Computed values

According to r2SCAN meta-GGA, an O atom (bonded to 1 In and 2 Ga; 3.68 Å from the defect) at an O vacancy (charge +2; the missing O was bonded to 2 Ga and 1 Zn; nearest metals Zn at 2.8 Å, Ga at 3.0 Å, Ga at 3.1 Å, Ga at 3.1 Å and Zn at 3.1 Å) in a-InGaZnO₄ (low density, 5.24 g/cc) (remark: such values missed their lab check; a learned potential made the glass; includes a lasting rearrangement of the glass) has a C_Q (e²qQ/h) of ¹⁷O of 4.78 MHz and a quadrupole asymmetry parameter η of 0.28.
At the LAK on r²SCAN geometries level, an O atom (bonded to 1 In, 2 Ga and 1 Zn; 2.51 Å from the defect) at an O vacancy holding two H (charge 0; as two H on metals; the missing O was bonded to 2 In and 2 Ga; nearest metals Ga at 1.7 Å, Ga at 2.2 Å, In at 2.4 Å, In at 2.4 Å and Zn at 3.6 Å) in a-In–Ga–Zn–O with cation ratio In:Ga:Zn = 4:2:3 (remark: such values missed their lab check; a learned potential made the glass; the sign means little, as η is near 1) shows a C_Q (e²qQ/h) of ¹⁷O of 2.52 MHz.
According to r2SCAN meta-GGA, an O atom (bonded to 3 In; to 4 In without the defect; 1.56 Å from the defect) at interstitial H (charge +1; as a hydroxyl; nearest metals Ga at 2.5 Å, In at 2.6 Å, In at 2.6 Å, Zn at 2.8 Å and In at 2.9 Å) in a-In–Ga–Zn–O with cation ratio In:Ga:Zn = 2:1:1 (remark: such values missed their lab check; a learned potential made the glass) has a C_Q (e²qQ/h) of ¹⁷O of 2.97 MHz and a quadrupole asymmetry parameter η of 0.73.
According to HSE06 on r²SCAN geometries, an O atom (bonded to 3 Ga; 3.00 Å from the defect) at interstitial H (charge +1; as a hydroxyl; nearest metals Ga at 2.4 Å, Ga at 2.5 Å, In at 2.7 Å, Ga at 2.8 Å and Ga at 3.0 Å) in amorphous In-Ga oxide (In:Ga = 1:5) (remark: such values missed their lab check; a learned potential made the glass) has a C_Q (e²qQ/h) of ¹⁷O of 5.52 MHz.
According to LAK on r²SCAN geometries, an O atom (bonded to 2 In and 1 Zn; to 2 In and 2 Zn without the defect; 2.91 Å from the defect) at an O vacancy (charge 0; the missing O was bonded to 2 In and 1 Ga; nearest metals Ga at 1.5 Å, In at 1.8 Å, Zn at 3.2 Å, In at 3.3 Å and Zn at 3.4 Å) in a-In–Ga–Zn–O with cation ratio In:Ga:Zn = 5:1:6 (remark: such values missed their lab check; a learned potential made the glass; includes a lasting rearrangement of the glass) has a C_Q (e²qQ/h) of ¹⁷O of 3.62 MHz.
According to r2SCAN meta-GGA, an O atom (bonded to 4 In; 2.66 Å from the defect) at an O vacancy holding one H (charge +1; as H on metal; the missing O was bonded to 3 In; nearest metals In at 2.3 Å, In at 2.7 Å, In at 2.8 Å, In at 2.8 Å and In at 3.6 Å) in amorphous In₂O₃ (a-In₂O₃) (remark: such values missed their lab check; a learned potential made the glass) has a C_Q (e²qQ/h) of ¹⁷O of 2.24 MHz and a quadrupole asymmetry parameter η of 0.70.
According to LAK on r²SCAN geometries, an O atom (bonded to 2 In and 1 Zn; to 3 In and 1 Zn without the defect; 2.55 Å from the defect) at an O vacancy holding one H (charge +1; as H on metal; the missing O was bonded to 1 In, 1 Ga and 2 Zn; nearest metals Ga at 1.7 Å, In at 2.2 Å, Zn at 2.9 Å, Zn at 3.0 Å and Zn at 3.0 Å) in amorphous In-Ga-Zn oxide (In:Ga:Zn = 3:1:2) (remark: such values missed their lab check; a learned potential made the glass; includes a lasting rearrangement of the glass; the sign means little, as η is near 1) has a C_Q (e²qQ/h) of ¹⁷O of 4.28 MHz.
At the LAK on r²SCAN geometries level, an O atom (bonded to 1 Ga and 2 Zn; 3.28 Å from the defect) at an O vacancy holding one H (charge +1; as H on metal; the missing O was bonded to 1 In, 1 Ga and 1 Zn; nearest metals Zn at 1.7 Å, Ga at 2.0 Å, In at 2.6 Å, Ga at 3.1 Å and Ga at 3.2 Å) in a-In–Ga–Zn–O with cation ratio In:Ga:Zn = 1:3:2 (remark: such values missed their lab check; a learned potential made the glass) shows a C_Q (e²qQ/h) of ¹⁷O of -3.27 MHz.
According to r2SCAN meta-GGA, an O atom (bonded to 2 In and 1 Ga at 1.99 to 2.11 Å) in a-In–Ga–Zn–O with cation ratio In:Ga:Zn = 2:1:2 (pristine, quenched model 4) (remark: such values missed their lab check; a learned potential made the glass) has a C_Q (e²qQ/h) of ¹⁷O of 5.91 MHz and a quadrupole asymmetry parameter η of 0.28.
According to LAK on r²SCAN geometries, an O atom (bonded to 2 In and 1 Ga; 2.99 Å from the defect) at interstitial H (charge +1; as a hydroxyl; nearest metals Zn at 2.5 Å, Zn at 2.7 Å, Ga at 2.8 Å, In at 2.8 Å and In at 2.9 Å) in a-In–Ga–Zn–O with cation ratio In:Ga:Zn = 2:2:1 (remark: such values missed their lab check; a learned potential made the glass) has a C_Q (e²qQ/h) of ¹⁷O of 4.14 MHz.